Calculated properties

compound; space group; system; functional; remark; result
Sr2CaGa2Ge2(010) surface; Immm, orthorhombic; d_slab = 6.9 Å; r2SCAN; -; "nearest-neighbor distance averaged over all atoms 2.808 angstrom; extent of the slab's atomic coordinates along the surface normal 5.171 angstrom; shortest interatomic distance 2.458 angstrom"
AcLaTl2Te3Se; Pm, monoclinic; -; LDA; doubtful: it includes the strain energy of another functional's geometry; energy of mixing ΔE_mix (reference states: AcLaTl2Se4 and AcLaTl2Te4, both in space group P2/m) 9.843 meV/atom